r2SCAN on r2SCAN+rVV10 geometries gives intact adsorbed W(CO)6 on amorphous Al$_{2}$O$_{3}$ bearing 7.2 OH groups per square nanometer (surface coverage 0.90 nm⁻²) (remark: one small patch, and a learned potential made the glass; the surface is metastable, as it has a lower form; a bond of the surface opens) an adsorbate-induced VL shift vs. the surface before adsorption of 0.09 eV.

r2SCAN on r2SCAN+rVV10 geometries predicts that the adsorbed product of the step O-H* + Ti(NMe2)4 → O-Ti(NMe2)3* + HNMe2 on hydroxylated m-ZrO$_{2}$($\bar{1}$11) slab with 4.5 bridge-bonded OH per nm² of surface (surface coverage 0.75 nm⁻²) (remark: the product may have lower forms) has an adsorbate-induced VL shift vs. the surface before adsorption of -0.29 eV.

r2SCAN on r2SCAN+rVV10 geometries predicts that intact adsorbed SiMe2(NMe2)2 on fluorinated monoclinic HfO$_{2}$(001) with 7.6 × 10¹⁴ bridging F atoms/cm² (surface coverage 0.95 nm⁻²) (remark: one of several forms of this termination; the surface is metastable, as it has a lower form) has an adsorbate-induced VL shift vs. the surface before adsorption of -1.12 eV.